First-principles data

Q: What does transition-state theory on r2SCAN+rVV10 give for tetrakis(dimethylamido)hafnium adsorbed on a full inhibitor layer of benzenethiol (bound by PhSH → C6H5* + S* + ½ H2; 1.9 per nm²) on bare (0001) face of ruthenium (1.57 nm² of surface per supercell) (remark: not checked against measurements; with estimated vibrations)?
A: The Arrhenius parameter E<sub>a</sub> of molecular desorption at 250 °C is 0.81 eV, the lg(A/s⁻¹) for desorption of the undissociated molecule, T = 250 °C is 19.1, the log10 of the first-order rate constant for molecular desorption in s⁻¹ at 150 °C is 9.4, the log10 of the first-order rate constant for molecular desorption in s⁻¹ at 250 °C is 11.2 and the log10 of the first-order rate constant for molecular desorption in s⁻¹ at 350 °C is 12.5.

Q: What does r2SCAN+rVV10 give for initially clean monoclinic HfO<sub>2</sub>(-111) with 3.1 × 10¹⁴ O atoms per cm² replaced, each by 2 F atoms (periodic surface cell, 1.31 nm² in area)?
A: The N<sub>broken</sub> (back bonds, per cell) is 0.0.

Task: estimate the r2SCAN+rVV10 result for one triplet O2 molecule in SiO<sub>2</sub> in non-crystalline form (one cell, at the bottleneck, ring composition Si8O8, d(center–nearest atom, pristine glass) = 2.06 Å, contact d<sub>min</sub>(O···O) = 2.56 Å) (remark: not checked against measurements; a learned potential made the glass; the search can miss sites where the gas takes an electron or reacts).
Answer: energy barrier for permeation from the gas phase to the highest saddle point on the most favourable path through the glass 0.61 eV, diffusion activation energy E<sub>D</sub> (maximum along the most favourable pathway through the glass, measured from the most stable site) 0.94 eV and zero-point energy correction to the permeation barrier 0.05 eV

Task: estimate the r2SCAN + SOC result for Au<sub>5</sub>Sn (No. 155) (after r2SCAN structural relaxation).
Answer: ballistic conductance per unit area across the (0001) plane 0.461 ×10¹⁵ S/m², ballistic conductance per unit area across the (10-10) plane 0.626 ×10¹⁵ S/m², ballistic conductance per unit area across the (11-20) plane 0.621 ×10¹⁵ S/m² and ballistic conductance per unit area across the (10-11) plane 0.601 ×10¹⁵ S/m²

Task: estimate the r2SCAN with HSE06 band edges result for arsenic in an interstitial position in zinc-blende gallium monophosphide (dopant-favourable growth limit, μ_As − μ_As(elemental) = 0 eV) (remark: a lower state may be missing; not checked against measurements).
Answer: formation energy at the VBM for charge state 0 4.34 eV, formation energy at the VBM for charge state -1 5.69 eV, formation energy at the VBM for charge state -2 8.47 eV, formation energy at the VBM for charge state -3 10.18 eV and defect formation energy E^f for a mid-gap Fermi level 4.34 eV

Task: estimate the ωB97M-V//PBE0-D3(BJ) result for the gas-phase reaction MoCl4(NCMe)2 + SiH4 → MoHCl3(NCMe)2 + SiH3Cl (NCMe: acetonitrile) (remark: not checked against measurements).
Answer: reaction enthalpy at 298 K 18.4 kJ mol⁻¹, Gibbs energy change on reaction at 298 K and 1 bar 12 kJ mol⁻¹, Gibbs energy change on reaction at 500 K and 1 bar 8 kJ mol⁻¹ and Gibbs energy change on reaction at 700 K and 1 bar 4 kJ mol⁻¹

Q: What does RPBE give for Ge on W's site next to a vacancy of W in W (Im-3m) (in the lowest form on its migration path) (remark: the same calculation in PBEsol missed its lab check)?
A: The relaxation volume is -6.4 Å^3.

Q: What does rev-vdW-DF2 give for AlH(CH<sub>3</sub>)Cl/IrAl(110) with mixed Al/Ir termination (remark: a bond is so stretched that an adsorbate may be little more than its pieces)?
A: The change in zero-point vibrational energy (ZPVE) upon adsorption is 0.04 eV, the net atoms-in-molecules (AIM) charge of the adsorbate is 0.38 e, the work function change upon adsorption at one adsorbate per 1.02 nm² is -0.03 eV and the ω<sub>max</sub> of the adsorbate (harmonic) is 3009 cm⁻¹.

Q: What does r2SCAN-D4//ωB97X-D3(BJ) give for the gas-phase protolysis GeCl4 + N2H4 → GeCl3NHNH2 + HCl (remark: the same calculation in ωB97M-V missed its lab check on activation energies)?
A: The ΔH‡(298 K) relative to separated reactants on the singlet surface is 33.7 kJ mol⁻¹.

Task: estimate the r2SCAN on r2SCAN+rVV10 geometries result for one H2 molecule in a-C:H with 36 at.% H (modeled as C<sub>96</sub>H<sub>54</sub>) (min.-energy site, 1 cell, d(center–nearest atom) = 2.41 Å in pristine glass, min. contact d(H···H) = 2.23 Å) (remark: not checked against measurements; the glass is a bond-switching model).
Answer: solution energy (relative to the free gas, negative if bound) -0.01 eV

Task: estimate the rev-vdW-DF2//r2SCAN+rVV10 result for the reaction Cl(g) → Cl(surface) on Ir(111), with a quarter layer of O in fcc hollows (2×2), after adsorbing 11.8 Cl per nm² (periodic surface cell, 1.02 nm² in area) (remark: r2SCAN+rVV10 missed its lab check; a rebuilt layer, which a real surface needn't reach; r2SCAN+rVV10's magnetism here may be an artefact).
Answer: ΔE<sub>r</sub> averaged over coverage from 0 to this value -2.40 eV

Q: What does r2SCAN + SOC + Boltzmann transport with a constant mean free path give for anti-ThCr2Si2-type La<sub>2</sub>BiO<sub>2</sub> (after r2SCAN structural relaxation) (remark: not checked against measurements)?
A: The transverse orbital magnetoresistance ratio averaged over three axes for field times mean free path of 100 T nm is 0.41 %, the transverse orbital magnetoresistance ratio averaged over three axes for field times mean free path of 1000 T nm is 22 %, the three-axis-averaged longitudinal orbital magnetoresistance at Bλ = 100 T·nm is 0.067 % and the three-axis-averaged longitudinal orbital magnetoresistance at Bλ = 1000 T·nm is 1.3 %.